Br4NaTl3 (space group Cmmm), Te_{Br} (next to 2 Na and 4 Tl), 25% Te doping / r²SCAN (remark: doubtful) / net spin magnetisation per cell 0.334 μB / highest spin magnetic moment among all atomic sites 0.177 μB
LiYF4 (space group I41/a), La substituting for Y, 1 in 4 / HSE06 / unit-cell edge length a 5.219 Å / unit-cell edge length c 10.96 Å / mean dopant–neighbour distance over the 8 closest atoms 2.407 Å / change in average atomic volume 3.715 %